DFT results

Within PET-OMat-S (machine-learned potential), delta-AuSn (+3% equibiaxial strain in (101̄0), other strain components zero) is found to have a strain energy of 18.33 meV per atom and a ⟨σ∥⟩ (tension positive) of 3.816 GPa.
Within LDA, Li6AsPO8 (P23) is found to have a calculated band-gap energy of 4.3 eV.